Computed values

| Compound | System | Theory | Remark | Reactive adsorption energy from the gas (negative if exothermic) [eV] |
|---|---|---|---|---|
| MeCHO adsorbed on amorphous SiO2 with 4.1 Si-CH3 per nm² | coverage 0.69 per nm², reacted: C3H7O (with CH3 from the surface, on Si) | HSE06-D3//r2SCAN+rVV10 | not checked against measurements; one small patch, and a learned potential made the glass; other products may be lower | -1.97 |
| SiF4 on O-precovered Mo(110) (half monolayer, threefold hollows, 2×1 periodicity) | coverage 0.89 per nm², reacted: split into SiF3 (on O) and F (on Mo), 1 Si-F bond opened | rev-vdW-DF2 | not checked against measurements; other products may be lower | -0.54 |
| monatomic N adsorbed on the (100) face of germanium (2×1 reconstruction, one OH and one H per surface dimer, every OH along the same edge of the dimer row) | coverage 0.78 per nm², reacted: NH (with H from the surface, on Ge) | r2SCAN+rVV10 | not checked against measurements; other products may be lower | -3.88 |
| C2H4 at the mono-H-terminated Si(111) surface, one H per topmost Si | coverage 0.87 per nm², reacted: C2H5 (with H from the surface, on Si) | HSE06-D3//r2SCAN+rVV10 | not checked against measurements; other products may be lower | -1.73 |